Computed values

low-density a-InGaZnO4 model with ρ = 4.75 g·cm⁻³, Ga atom (bonded to 4 O; 3.96 Å from the defect) at an O vacancy holding two H (charge 0; as two H on metals; the missing O was bonded to 1 In and 3 Zn; nearest metals Zn at 1.9 Å, In at 2.0 Å, Zn at 2.1 Å, Zn at 2.9 Å and Zn at 3.1 Å); LAK on r2SCAN geometries (remark: such values missed their lab check; a learned potential made the glass); quadrupole coupling C_Q of ⁷¹Ga: 16.0 MHz
bare Mo(110), C atom (in CH3; bonded to 3 H, and to 3 Mo of the surface) of the adsorbed product of the step NMe2* → NMe* + CH3* (earlier: NMe2 is adsorbed alone), coverage 0.89 per nm²; r2SCAN ΔSCF on r2SCAN+rVV10 geometries (remark: not checked against measurements; the product may have lower forms); core-level C 1s binding-energy shift (relative to C bonded to 3 H and N in gaseous HNMe2, after adding the adsorbate-free surface's work function): -2.53 eV; initial-state part of the C 1s shift (relative to C bonded to 3 H and N in gaseous HNMe2, after adding the adsorbate-free surface's work function): 1.23 eV; final-state (screening) part of the C 1s shift (relative to C bonded to 3 H and N in gaseous HNMe2, after adding the adsorbate-free surface's work function): -3.76 eV
clean α-Al2O3(0001) surface, C atom (bonded to 3 H and C; one of 4 alike) of intact adsorbed Zr(NEtMe)4, coverage = 0.73/nm2; HSE06 ΔSCF on r2SCAN+rVV10 geometries (remark: its lab check passed, but had no case like this); core-level C 1s binding energy (from the vacuum level of the adsorbate-free surface, calibrated to one measured line): 289.91 eV
Gd-substituted Pbca ZrO2 (antipolar orthorhombic), Gd/(all cations) = 18.8%, compensating O vacancy site fraction = 4.69%, fully relaxed, single Zr26Gd6O61 SQS; r2SCAN+rVV10 (remark: the antipolar phase is strongly distorted; a more distorted form of the stress-free antipolar phase is lower); effective coordination number of Gd: 6.9; mean bond length of Gd: 2.334 Å; effective coordination number of Zr: 6.6; mean bond length of Zr: 2.144 Å; effective coordination number of O: 3.4; mean bond length of O: 2.167 Å
thermal ALD of MoSi2 on Si-terminated tetragonal MoSi2(112) from Mo(C6H6)2, then Si2H6, doses: 10 Pa for 2 s then 100 Pa for 10 s, with 5 s purges; a mean-field microkinetic model on optB88-vdW//rev-vdW-DF2 (worse than guessing on published processes) (remark: this model missed its lab check; the model has no sink for the precursor's carbon, so any that stays limits growth; saturation is unsure, as dense layers rebuild the surface; no growth of MoSi2; that may be false, as this functional puts deposition too far uphill; the lack of growth may be false, as a ligand can't leave in the model); net Mo growth per cycle (200 °C): 0.00 atoms/nm²; net Si growth per cycle (200 °C): 0.00 atoms/nm²
alpha-quartz silicon(IV) oxide, C_Si defect; DD-RSH-CAM; distance from the C atom to its nearest neighbour, O (charge -2): 1.40 Å; displacement of the C atom from the lattice site (charge -2): 0.11 Å
surface reaction SiCH3* → CH3* + Si* on the Si-terminated NbSi2(10-12) surface; harmonic transition-state theory on r2SCAN+rVV10//rev-vdW-DF2 (remark: the same calculation in rev-vdW-DF2 missed its lab check on barriers; the surface itself rearranges); log10 of the forward rate constant in s⁻¹ (200 °C): -6.2; log10 of the forward rate constant in s⁻¹ (300 °C): -2.9; log10 of the forward rate constant in s⁻¹ (400 °C): -0.6; log10 of the backward rate constant in s⁻¹ (300 °C, per site at unit coverages): -0.3
alpha-Si3N4 (space group P31c), interstitial C, in the growth that favours it most, with chemical potentials relative to the elements of 0 eV for C; r2SCAN with HSE06 band edges (remark: a lower state may be missing; an unsure finite-size correction; not checked against measurements); formation energy with Fermi level at valence band top (charge +4): 2.64 eV; formation energy with Fermi level at valence band top (charge +3): 2.85 eV